Calculated properties

compound & space group & case & functional & remark & result \\
\hline
intermetallic Ba₂PtAl₂ & R-3m & (11-20) surface, film thickness 8.6 Å & LDA & doubtful: it includes the strain energy of another functional's geometry & surface formation energy 0.92 J m-2 \\
intermetallic SrPdSn₃ & I4mm & Zr_Sr defect, substituted fraction x = 1/5 & GGA-PBEsol & - & density of states within about 0.4 eV of the Fermi energy 0.394 states/eV per atom \\
intermetallic CuInSn & P4₂/mmc & (101) surface, film thickness 7.3 Å & r²SCAN & - & density of states within about 0.2 eV of the Fermi energy 0.369 states/eV per atom \\
As₅Ba₃Hf₃P & Cm & - & r²SCAN+rVV10 & - & calculated bandgap 0.00 eV \\
intermetallic HfZrZn₂Ga₄ & I4/mmm & - & GGA-PBEsol & - & longitudinal sound velocity vl (polycrystalline) 4.965 km/s; transverse sound velocity vt of the polycrystalline aggregate 2.906 km/s; ΘD (elastic) 379.8 K \\
1T-HfTe2 & P-3m1 & - & HSE06+D3(BJ) & - & density of states within about 0.4 eV of the Fermi energy 0.128 states/eV per atom \\
intermetallic CoAgAl₂ & P-3m1 & - & PET-OMat-S (machine-learned potential) & - & elastic tensor component C44 56.76 GPa; Hill-averaged Poisson ratio 0.277; longitudinal sound velocity vl (polycrystalline) 5.260 km/s; transverse sound velocity vt of the polycrystalline aggregate 2.919 km/s; ΘD (elastic) 396.9 K \\
TaNbAu2 & Cmm2 & - & PET-OMat-S (machine-learned potential) & - & minimum optical phonon frequency ω_min at the Γ point (imaginary modes negative) 35.94 cm^-1 \\
intermetallic La₅Ru₃Al₂ & I2₁3 & Ir_Ru defect, substituted fraction x = 1/12 & HSE & - & substitution energy -0.99 eV \\
KCeSe4 & P4/nbm & (100) surface, 9.4 Å film & r²SCAN & - & magnetic moment 0.17 Bohr magnetons per atom \\
HgSe₄SiTl₂ & I-42m & - & HSE & - & calculated largest Eg near the Fermi energy 1.459 eV; calculated energy gap between occupied and unoccupied states 1.459 eV \\
strontium ruthenium aluminum oxide (Sr₂RuAlO₆) & Fm-3m & - & SCAN+rVV10 & not the ground state & calculated largest Eg near the Fermi energy 0.550 eV; calculated energy gap between occupied and unoccupied states 0.550 eV \\
intermetallic Co₂PtNi₃ & Amm2 & (010) surface, film thickness 5.1 Å & r²SCAN & - & E_vac − EF 4.63 eV \\
GeHf₂O₈Si & I-4m2 & - & LDA & doubtful: it includes the strain energy of another functional's geometry & HfSiO₄–HfGeO₄ mixing energy (I41/amd endmembers as reference) 7.138 meV atom⁻¹ \\
rhodium cobalt selenide (Rh₂CoSe₆) & C2/m & (100) surface, film thickness 9.1 Å & HISS & - & E_vac − EF 5.33 eV \\
intermetallic Ti₃In & - & thin film exposing the (10-10) face, approx. thickness 10 Å, Bi instead of the outermost In & GGA-PBEsol & - & E_vac − EF 4.08 eV \\
CsKAgSb & Ama2 & neutral Cu interstitial, 32-atom cell, from the pure elements & GGA-PBEsol & doubtful & formation energy E_f 1.77 eV \\
intermetallic MgRuIrSn & F-43m & (110) surface, film thickness 8.9 Å & r²SCAN & - & E_vac − EF 4.50 eV \\
intermetallic Cu₂Al₃ & P-3m1 & - & r²SCAN+SOC & - & density of states within about 0.4 eV of the Fermi energy 0.231 states/eV per atom \\
sodium terbium sulfide (NaTbS₂) & R-3m & (11-20) surface, film thickness 4.0 Å & GGA-PBEsol & - & ionization potential (IP) 4.11 eV \\
lithium zinc nitride (Li₄ZnN₂) & R-3m & neutral Li_Zn defect, vs. pure elements, 28 atoms/cell & SevenNet-l3i5 (machine-learned potential) & - & formation energy E_f 0.81 eV \\
magnesium zinc molybdenum nitride (MgZnMo₂N₄) & P-3m1 & C_N defect (next to 3 Mg and 3 Mo), substituted fraction x = 1/16 & HSE & - & calculated largest Eg near the Fermi energy 0.688 eV; calculated energy gap between occupied and unoccupied states 0.000 eV \\
intermetallic NbNi₈ & I4/mmm & (100) surface, film thickness 11.2 Å & HSE & - & density of states within about 0.2 eV of the Fermi energy 0.237 states/eV per atom; spin polarization near the Fermi level 19.32 %; largest single-site spin moment (m_max) 0.938 μB \\
AgBSe₂ & - & Al_B defect in a sheet, substituted fraction x = 1/8 & HSE & - & a 4.540 Å; unit-cell edge length b 7.537 Å; height difference Δz between the highest and lowest atoms 3.672 Å; average distance from the dopant site to its 3 nearest neighbors 2.366 Å; areal strain based on area per atom 1.738 % \\
Al₆As₃Ga₁₂N₁₃O₂ & Cm & two solute atoms near each other & r²SCAN & - & shortest O–O distance 3.544 Å \\
Ge₂Ir₃Sc₃Si & P31m & - & HSE & - & density of states within about 0.4 eV of the Fermi energy 0.225 states/eV per atom \\
hexagonal Gd2O3 & P-3m1 & Ti substituting for Gd, 1 in 12 & r²SCAN & - & net spin magnetisation per cell 78 μB; largest single-site spin moment (m_max) 6.772 μB \\
Sn3TeSe3 & P21/m & neutral Se-on-Sn antisite (next to 4 Se and 2 Te), 28-atom cell & r²SCAN & - & density of states within about 0.4 eV of the Fermi energy 0.374 states/eV per atom \\
intermetallic Pd₈AuIn₂ & Immm & (010) surface, film thickness 10.6 Å & r²SCAN+SOC & - & E_vac − EF 4.90 eV \\
YSc4InN6 & Pm & C substituting for N (next to 1 In, 3 Sc and 2 Y), 1 in 12 & HSE & - & calculated largest Eg near the Fermi energy 0.988 eV; calculated energy gap between occupied and unoccupied states 0.000 eV \\
Ge₃PdPt₇Si₅ & Pm & neutral Vac_Ge defect (next to 2 Ge, 2 Pd and 4 Pt), simulation box of 32 atoms & r²SCAN+SOC & - & density of states within about 0.4 eV of the Fermi energy 0.237 states/eV per atom \\
intermetallic RhNiCu₂ & R-3m & (11-20) surface, film thickness 7.7 Å & GGA-PBEsol & - & E_vac − EF 4.56 eV \\